First-principles data

When the (0001) surface of CrVB4 in No. 191 (slab: large) is calculated with learned potential, on a structure that it relaxed and DFT didn't, the sulfur adsorption energy predicted by a machine-learning interatomic potential on a structure optimised by the potential rather than by DFT is -2.91 eV.

When the (110) surface of Fe4YSi2 in No. 58 (slab: large) is calculated with learned potential, on a structure that it relaxed and DFT didn't, the sulfur adsorption energy predicted by a machine-learning interatomic potential on a structure optimised by the potential rather than by DFT is -2.62 eV.